Calculated properties

1. amorphous InGaZnO4 of low density (5.24 g/cm³), In atom (neighbours O at 2.11, 2.12, 2.12, 2.22 and 2.24 Å; nearest metal Ga at 3.35 Å; 4.34 Å from the defect) at an O vacancy (charge +1; the missing O was bonded to 1 In, 1 Ga and 2 Zn; nearest metals In at 1.9 Å, Zn at 2.3 Å, Zn at 2.4 Å, Ga at 2.7 Å and Zn at 3.6 Å): HSE06 on r2SCAN geometries (remark: not checked against measurements; a learned potential made the glass; this method's Ga and In couplings were 30 to 70% too small in two measured radicals; the isotropic part lacks core polarization; this form is never the stable one in HSE06) ¹¹⁵In hyperfine tensor average (A<sub>xx</sub> + A<sub>yy</sub> + A<sub>zz</sub>)/3 66.4 MHz, principal value of A(¹¹⁵In) with the smallest magnitude 65.8 MHz, ¹¹⁵In hyperfine coupling tensor principal component (intermediate in magnitude) 66.0 MHz, largest-magnitude principal value of the ¹¹⁵In hyperfine tensor 67.4 MHz
2. amorphous Si<sub>3</sub>N<sub>4</sub> film surface with NH<sub>2</sub> and NH site densities of 4.3 and 4.3 nm⁻², respectively, reaction N-H* + SiMe3(NMe2) → N-SiMe3* + HNMe2 (SiMe3(NMe2) = (dimethylamino)trimethylsilane), 1.16 nm² cell: rev-vdW-DF2//r2SCAN+rVV10 (remark: not checked against measurements; its edge-sharing tetrahedra may be unusually reactive; one patch of a glass that a learned potential made; the slab has a lower form) ΔE<sub>rxn</sub> (separated reactants → adsorbed products) -0.78 eV, reaction energy including product desorption, relative to the separated reactants -0.34 eV, byproduct desorption energy, E<sub>des</sub> 0.45 eV
3. amorphous oxide with a metal composition of In:Ga:Zn = 2:2:1, O atom (neighbours Zn at 2.04 Å (which has 4 O), In at 2.06 Å (5 O), In at 2.25 Å (5 O), Zn at 2.27 Å (4 O); 2.63 Å from the defect) at interstitial H (charge -1; as H on metal; nearest metals Ga at 1.7 Å, Zn at 1.7 Å, In at 3.0 Å, Ga at 3.0 Å and In at 3.2 Å): HSE06 on r2SCAN geometries (remark: such values missed their lab check; a learned potential made the glass; usually not the lowest form at this charge; includes a lasting rearrangement of the glass) ¹⁷O QCC (C_Q) 2.93 MHz, electric field gradient asymmetry parameter 0.79
4. hydroxylated monoclinic ZrO<sub>2</sub>(-111) surface (4.5 bridging OH/nm²), adsorbed product of the step OH* + MeSO3H → O3SMe* + H2O, coverage 0.75 per nm²: r2SCAN on r2SCAN+rVV10 geometries (remark: the product may have lower forms) change in the vacuum energy level from the adsorbate-free to the adsorbate-covered surface -0.41 eV
5. bimolecular gas-phase exchange GaF<sub>3</sub> + BCl<sub>3</sub> → GaClF<sub>2</sub> + BCl<sub>2</sub>F: collision theory for hard spheres 5 Å across (remark: not checked against measurements; no saddle was found, and the real rate may be far lower) upper bound on log10(k<sub>∞</sub>/cm³ molecule⁻¹ s⁻¹) at 100 °C -9.5, upper bound on log10(k<sub>∞</sub>/cm³ molecule⁻¹ s⁻¹) at 200 °C -9.5, upper bound on log10(k<sub>∞</sub>/cm³ molecule⁻¹ s⁻¹) at 300 °C -9.5, upper bound on log10(k<sub>∞</sub>/cm³ molecule⁻¹ s⁻¹) at 400 °C -9.4
6. amorphous SiBCN containing 8 atomic percent hydrogen (modeled as Si<sub>28</sub>B<sub>24</sub>N<sub>54</sub>C<sub>8</sub>H<sub>10</sub>), one Kr atom, at one cell's lowest site, centred 3.08 Å from the nearest atom of the undisturbed glass, closest contact Kr to H 3.08 Å, at rest: r2SCAN+rVV10 (remark: the glass is a bond-switching model) net charge on the Kr atom by Bader partitioning 0.00 e, maximum host-atom displacement 0.01 angstrom, glass strain energy 0.00 eV
7. neutral Al atom interacting with a neutral As atom in vacuum, lowest electronic state found, relative to the separate atoms: scalar-relativistic MP2 (remark: not checked against measurements) interatomic potential at 0.2 Å 8196.2 eV, interatomic potential at 0.25 Å 5140.8 eV, interatomic potential at 0.3 Å 3360.5 eV, interatomic potential at 0.35 Å 2272.0 eV, interatomic potential at 0.4 Å 1591.1 eV, interatomic potential at 0.45 Å 1154.1 eV
8. otherwise H-terminated Si(001)-(2×1), reaction SiH3CH3(g) → SiH3* + CH3* (dissociative adsorption) at the two atoms of one dimer (bare Si and bare Si), 2.36 nm² cell: rev-vdW-DF2//r2SCAN+rVV10 (remark: r2SCAN+rVV10 missed its lab check on barriers) E<sub>a</sub> (relative to the adsorbed state) 1.28 eV, E<sub>TS</sub> relative to separated reactants 0.82 eV, reverse activation energy 3.00 eV, energetic span δE, max(E<sub>j</sub> − E<sub>i</sub>) with state j after state i 1.28 eV